Calculations on HgSe2 [Fm-3m, No. 225] (lattice parameters set to ZnSe2 values) with HSEsol yield a calculated band gap of 0.0 eV.